Within LDA+SOC, Au₃PS₄ [P4̄3m] (remark: doubtful: it includes the strain energy of another functional's geometry) is found to have a formation enthalpy of 0.0 eV per atom.
PbZnSSe [P6₃mc] was studied in PBEsol, where its calculated smallest valence-to-conduction band gap at the same k-point equals 1.585 eV.
MgY₂ScN [P4/mmm] was studied in SevenNet-0 (machine-learned potential), where its formation enthalpy equals -0.8 eV per atom.
Within HSE06, GdTaO₄ [P2/c] (biaxially strained by +2% in the (001) plane) is found to have a largest on-site spin moment of 6.939 μ_B, an energy difference ΔE with respect to the unstrained lattice of 7.614 meV atom⁻¹ and a ⟨σ∥⟩ (tension positive) of 4.635 GPa.
Within AM05, Y₃ZnAl₂ [P4/mmm] (lattice fixed to that of Sc₃ZnAl₂) is found to have an electronic density of states near the Fermi level (within about 0.2 eV) of 0.476 states/eV per atom.
CaSO₂ [Aea2] was studied in HSE06, where its formation enthalpy equals -1.9 eV per atom.
CrNi₂PtN [P4/mmm] was studied in rev-vdW-DF2, where its electronic density of states near the Fermi level (within about 0.4 eV) equals 1.151 states/eV per atom, its spin polarisation of the electronic states near the Fermi level equals 24.75 % and its largest on-site spin moment equals 1.921 μ_B.
SrIn2O4 [Pnma] was studied in r²SCAN, where its lowest Γ-point phonon frequency excluding acoustic modes (imaginary reported as negative) equals 71.23 cm^-1.